Calculated properties

bare Cu(111), reaction HfCp(NMe2)3 → C11H22HfN3* + H* (by C-H scission; HfCp(NMe2)3 = (cyclopentadienyl)tris(dimethylamido)hafnium) at a full inhibitor layer of 1,2,4-triazole (bound by triazole → C2H2N3* + ½ H2; 5.4 per nm²), 1.48 nm² cell, gas at 10 Pa
functional: transition-state theory on optB88-vdW//r²SCAN+rVV10
remark: not checked against measurements; an unconfirmed saddle; the inhibitors move aside, over an unknown barrier; with estimated vibrations
Arrhenius activation energy referenced to the adsorbed state at 250 °C: 1.40 eV
log10 of the rate constant from the adsorbed state in s⁻¹ at 250 °C: -0.4
log kb (base 10, backward reaction, s⁻¹) at 250 °C: -1.2
lg of the reactive collision probability at the surface at 250 °C: -4.3

CH3O adsorbed on Ru(0001) precovered with 1.3 PhEt per nm², 1.59 nm² cell, PhEt: ethylbenzene
functional: rev-vdW-DF2
remark: this method missed its lab check on clean surfaces; the clean surface's cell may differ in width
ΔE_ads relative to the clean surface (positive = weaker adsorption): 0.16 eV

layered hexagonal (held flat) GaN with Y on 8.33% of the cation sites, stress-free, one quasi-random Ga44Y4N48 cell
functional: r2SCAN
remark: not checked against measurements
E − Ewz: 422.1 meV per formula unit

4H-silicon carbide, Ti interstitial defect (Ti_{i}), 4H polytype, charge +1, spin 3/2, about C3v symmetry, nucleus: C with 4 Si at 1.88 to 1.89 Å, 5.0 Å from the atom with the most spin, mean of 3 alike
functional: r²SCAN on HSE06 geometries
remark: in a test radical the isotropic part was over 25% off the all-electron value
isotropic ¹³C hyperfine coupling constant: 5.34 MHz
¹³C anisotropic hyperfine parameter b (A∥ = a + 2b): 0.29 MHz